Calculated properties

formula; space group; case; lab value; method; remark; result
K2TaRuO6; Fm-3m; -; -; GGA-PBEsol; doubtful; ΔHf -1.99 eV per atom
CoRh2Pt; I-4m2; -; -; SCAN; -; computed band gap 0.00 eV
YMgLaAg; F-43m; -; -; WC; doubtful: it includes the strain energy of another functional's geometry; ΔHf -0.12 eV per atom
LiGdPtGe2; I-4m2; -; -; GGA-PBEsol; -; "average DOS within approximately ±0.2 eV of the Fermi level 0.384 states/eV per atom; spin polarisation in the vicinity of the Fermi level -13.03 %; G_Hill 54.25 GPa; VRH Young's modulus 138.9 GPa; C11 155.7 GPa; C12 62.37 GPa"
BaPdSiGe2; I4mm; -; -; HSE; -; ΔHf -0.58 eV per atom
AlNiCu2; Pmm2; -; -; PET-OMat-S (machine-learned potential); -; B0 148 GPa
As2Se3 (arsenic selenide); P-3m1; +0.8% biaxial strain parallel to (0001); unstrained As2Se3 (amorphous): optical gap 1.76 eV (Tauc plot); B1WC; -; computed band gap 0.97 eV
Cu3InRh2O6; C2/m; -; -; GGA-PBEsol; -; "average distance from Rh to its 6 nearest neighbors 2.046 Å; average distance from In to its 6 nearest neighbors 2.165 Å"
RhCu; P4/mmm; -; -; GGA-PBEsol; -; atomic volume 12.6 Å3/atom
Zr2NbIn; P4/mmm; -; -; r²SCAN; -; "average DOS within approximately ±0.2 eV of the Fermi level 0.965 states/eV per atom; average Fermi velocity 3.620 10⁵ m/s; intraband plasma frequency ωp (isotropic average) 4.372 eV; intraband plasma energy for polarisation parallel to the basal plane 4.947 eV; direction-averaged ρλ 11.22 10⁻¹⁶ Ω m²; ρλ perpendicular to the c-axis 8.842 10⁻¹⁶ Ω m²"
TaNb6Au; Pm-3; -; -; HSE; -; "aggregate compressional wave velocity VP 5.145 km/s; transverse acoustic velocity vT in polycrystalline form 2.515 km/s; Debye temperature from elastic wave velocities 321.3 K"
Hg4Zn3Se2Te5; R3m; +1.6% biaxial strain parallel to (11-20); -; Stillinger-Weber (force field); -; atomic volume 30.0 Å3/atom